We ran r2SCAN on monoclinic Na₄Ti₅O₁₂ (space group C2/m, No. 12) and found that its Bader partial charge averaged over Na sites is 0.88 e, its Bader partial charge averaged over Ti sites is 2.30 e and its Bader partial charge averaged over O sites is -1.25 e.
When orthorhombic Cs₄NaNp₃O₁₂ (space group Immm, No. 71) is calculated with r2SCAN, the shortest Np–O bond length is 1.86 angstrom, the shortest Na–O bond length is 2.54 angstrom and the shortest Cs–O bond length is 3.13 angstrom.
When tetragonal Ca₄YSe₅ (space group I4/mmm, No. 139) is calculated with r2SCAN+rVV10, the Bader partial charge averaged over Ca sites is 1.47 e, the Bader partial charge averaged over Y sites is 1.77 e and the Bader partial charge averaged over Se sites is -1.53 e.
When tetragonal Hf₄VIr₃ (space group I4/mmm, No. 139) is calculated with r2SCAN, the magnitude of ms(V) with SOC is 1.24 Bohr magnetons and the total spin moment M_spin with spin–orbit coupling (SOC) is 0.79 μB per formula unit.